amorphous-phase La2O3, reaction La-O + H2 → La-H + H-O of one molecule with one La-O bond, one reaction site selected for a low transition state, bond length 2.44 Å, 6 O on the attacked La, 4 La on the leaving O, angles to that bond at O of 90°, 119° and 137° by r2SCAN+rVV10 (remark: this method missed its lab check on reaction energies; a learned potential made the glass; other bonds change too; the search is unsure in glasses with a metal; the attacked bond doesn't fully break) => free energy of reaction (each gas at 1 bar, 25 °C) 0.26 eV, free energy of reaction (each gas at 1 bar, 400 °C) 0.76 eV, free energy of reaction (each gas at 1 bar, 900 °C) 1.41 eV